Calculated properties

wurtzite GaN with Mg on 4.17% of the cation sites and Zr on 4.17% of the cation sites (stress-free, one quasi-random Ga44Mg2Zr2N48 cell, single domain) was studied in DFT (LDA) (remark: the same calculation in r2SCAN+rVV10 missed its lab check), where its piezoelectric charge coefficient (d33) equals 3.9 pm/V, its piezoelectric charge coefficient (d31) equals -1.9 pm/V, its piezoelectric charge coefficient (d15) equals -3.7 pm/V and its film piezoelectric modulus d33,f under substrate clamping, along c equals 2.75 pm/V.
polar orthorhombic (Pca21) ZrO2 with Yb on 6.25% of the cation sites and compensating vacancies on 1.56% of the O sites (stress-free, one quasi-random Zr30Yb2O63 cell, single domain, axis 1 the long one and 3 along the polarization as counted from fluorite) was studied in hybrid DFT (HSE06) (remark: not checked against measurements), where its piezoelectric charge coefficient (d33) equals -1.3 pm/V, its piezoelectric charge coefficient (d31) equals -3.2 pm/V, its piezoelectric charge coefficient (d32) equals -2.6 pm/V, its piezoelectric charge coefficient (d15) equals -3.4 pm/V, its piezoelectric charge coefficient (d24) equals 7.6 pm/V and its film piezoelectric modulus d33,f under substrate clamping, along c equals -2.97 pm/V.